Cu2InBSe4 [Aem2] by r²SCAN => energy of formation -0.32 eV/atom
MgGeO2 [Cm] by rev-vdW-DF2 (remark: doubtful: it relaxed to a cell whose proportions differ from the given one's by over 8%) => energy of formation -1.96 eV/atom
AgAu7PdSn3 [Imm2] by GGA-PBEsol => energy of formation -0.13 eV/atom
BiGeIn [Cm] by PET-OMAD-S (machine-learned potential) => energy of formation 0.12 eV/atom
In2Ir2La [I4/mmm] by r²SCAN => energy of formation -0.39 eV/atom
sphalerite-type CdSe by LDA => energy of formation -0.54 eV/atom; vs experimental value: CdSe (α, P63mc): formation enthalpy -0.7374 eV/atom (298.15 K, third law evaluation, transpiration vapour pressure)
CmPd3 [Pm-3m] by rVV10 => energy of formation -0.82 eV/atom
Heusler ZrRh2Sn [Fm-3m] by WC => energy of formation -0.77 eV/atom
CHf2Mg [R3m] by rev-vdW-DF2 (remark: doubtful: it includes the strain energy of another functional's geometry) => energy of formation -0.51 eV/atom
CuGa2InO4 [P-6m2] by LDA => energy of formation -1.61 eV/atom
Zr2Cu3Ga [Fmmm] by r²SCAN => energy of formation -0.29 eV/atom
BaClPPb [Pmm2] by LDA (remark: doubtful: it includes the strain energy of another functional's geometry) => energy of formation -1.03 eV/atom
CGe5Si4 [Imm2] by HSE06 (remark: doubtful: it includes the strain energy of another functional's geometry) => energy of formation 0.25 eV/atom
Si4TaTiW2 [Pmm2] by PET-OMAD-S (machine-learned potential) => energy of formation -0.30 eV/atom
ScGe2BiSe5 [R3m] by optPBE-vdW => energy of formation -0.68 eV/atom
Ag3BiSe4 [C2/m] by HSE06 (remark: doubtful: it includes the strain energy of another functional's geometry) => energy of formation -0.13 eV/atom
CdSnZn2Te4 [I-4] by AM05 => energy of formation -0.18 eV/atom
Sb4MnSe8 [R-3m] by GGA-PBEsol => energy of formation -0.21 eV/atom
C5Ge7Si4 [Pm] by GGA-PBEsol => energy of formation 0.51 eV/atom
Sn3Pb3Se5Te [P4mm] by HSE06 (remark: doubtful: it includes the strain energy of another functional's geometry) => energy of formation -0.46 eV/atom
Ir2PtNi [P4/mmm] by SevenNet-l3i5 (machine-learned potential) => energy of formation 0.10 eV/atom
Sc6AlGaO [P42/mmc] by HSE06 (remark: doubtful: it includes the strain energy of another functional's geometry) => energy of formation -0.96 eV/atom
AlPd6Ta [P4/mmm] by r²SCAN => energy of formation -0.59 eV/atom
Bi2CF2 [P-3m1] by RPA@r2SCAN => energy of formation -0.58 eV/atom